DFT results

We ran r²SCAN+SOC on a (10-10)-oriented surface of Ba2Cu6P3 (space group P-62m, hexagonal) (13.3 Å slab) and found that its work function is 2.46 eV.
We ran r²SCAN+rVV10 on the (100) surface of Ru2Ni3Al5 (space group Cmmm) (6.1 Å film) and found that its work function is 4.90 eV.
When a (110)-oriented surface of LiNbIrAl (space group F-43m, cubic) (10.8 Å slab) is calculated with r2SCAN, the work function is 3.64 eV.
We ran SOGGA on the (110) surface of Ca3Au4Ge2 (space group C2/m) (8.2 Å film) and found that its work function is 3.41 eV.
When a (11-20)-oriented surface of FeCo7 (space group P-6m2, hexagonal) (3.7 Å slab) is calculated with HSE06 (remark: doubtful), the work function is 3.98 eV.
When a (110) thin film of Ta3Cr (approximately 9 Å thick) is calculated with r2SCAN, the work function is 4.73 eV.
When a (101)-oriented surface of CaZr4Zn5 (space group P4/mmm, tetragonal) (13.2 Å slab) is calculated with PBEsol, the work function is 3.76 eV.
When a (101)-oriented surface of RuCo4Si5 (space group P4/mmm, tetragonal) (11.1 Å slab) is calculated with PBEsol, the work function is 4.86 eV.
When a (100)-oriented surface of RuNiSi (space group Pnma, orthorhombic) (8.2 Å slab) is calculated with r2SCAN, the work function is 4.31 eV.
When the (110) surface of PuSb2 (space group Cmce) (4.3 Å film) is calculated with PBEsol, the work function is 4.23 eV.
When a (100)-oriented surface of Ti5Zn2Al (space group I4/mmm, tetragonal) (4.0 Å slab) is calculated with r²SCAN+D3(BJ), the work function is 3.79 eV.
We ran r2SCAN on Bi_Se (next to 1 Sn and 2 Ta) in a sheet of TaSnSSe3 (with 4.17% bismuth) (remark: doubtful) and found that its work function is 5.28 eV.